First-principles data

formula	space group	case	functional	remark	result
RuTi	Pm-3m	F trapped at a vacancy of Ru, F next to 1 Ru and 4 Ti, including the vacancy's formation, F taken from F2 gas, removed Ru referred to the pure element	r2SCAN+rVV10 on rescaled r2SCAN geometries	not checked against measurements	E_sol (no ZPE) -0.06 eV; solution energy including r2SCAN zero-point energy -0.04 eV
a-In-Ga-Zn-O (In:Ga:Zn = 2:1:3) containing an H_i defect	-	simulation cell of 162 atoms, sample ID 4, Fermi level at the conduction band bottom, energies vs. ½H2	HISS	a learned potential made the glass; not checked against measurements	minimum E_form over sites (q = -1, non-hydride structures omitted at q = -1) 0.44 eV
Zr diffusion along the (11-22)[1-100] symmetric tilt grain boundary in hcp Ru	-	-	DFT-r2SCAN	this method missed its lab check	substitutional zirconium energy relative to the most stable zirconium state there 0.00 eV; relative energy of the substitutional Zr–vacancy pair on Ru sites, referenced to the most stable Zr state there 1.41 eV
α-cristobalite SiO2(101) with 4.9 single silanols per nm²	-	C atom (in a molecule with no bond to the surface; bonded to 2 H, N and C; one of 2 alike) of intact adsorbed tetramethylethylenediamine, coverage 0.61 per nm²	PBEsol ΔSCF on r2SCAN+rVV10 geometries	not checked against measurements	core-level C 1s binding-energy shift (relative to C bonded to 2 H, N and C in gaseous tmeda) 0.97 eV
Y on Cu's site in amorphous Cu50Zr50	-	mean over sites	RPBE on r2SCAN geometries	not checked against measurements; a learned potential made the glass; some hops differ from the host atom's; only 1 site gave a value; sites were chosen for an easy hop of the host's atom	E_bind to an adjacent Cu vacancy (> 0 for attraction) -0.35 eV
GaAlAs2 (P-4m2) at a substitutional Be doping level of 1.4×10²¹/cm³ (12.5% of Ga positions)	-	neutral dopants arranged periodically in an ordered alloy, fixed undoped r2SCAN cell, without spin-orbit interaction	LAK on r2SCAN geometries	not checked against measurements	number of valence-band holes per acceptor 1
amorphous mixed oxide of indium, gallium and zinc in the atomic proportions 1:3:6	-	Ga atom (with a share of the trapped electrons; neighbours O at 1.88, 1.88 and 1.95 Å; nearest metal Ga at 2.43 Å; 2.11 Å from the defect) at an O vacancy holding one H (charge -1; as H on metal; the missing O was bonded to 1 Ga and 3 Zn; nearest metals Zn at 1.9 Å, Zn at 2.0 Å, Ga at 2.1 Å, Zn at 2.7 Å and Ga at 2.8 Å)	LAK ΔSCF on r2SCAN geometries	not checked against measurements; a learned potential made the glass; metals trap two of the electrons, and in HSE06 such forms are almost never as stable as charge +1; without the cell's charged background, about 0.2 eV higher per unit of positive charge	ΔEB(Ga 2p) with respect to the pristine-film Ga average -0.45 eV
PtAl2	Fm-3m	free-standing 0.49 nm thick (100) film, 3 atomic layers, both faces Al-terminated	PBEsol on rescaled r2SCAN geometries	not checked against measurements	formation energy per atom relative to the bulk compound at 0 K (chemical potential of excess atoms taken from aluminum metal) 0.641 eV atom⁻¹; surface energy per nominal area at 0 K (excess atoms referenced to Al metal) 1.48 J/m2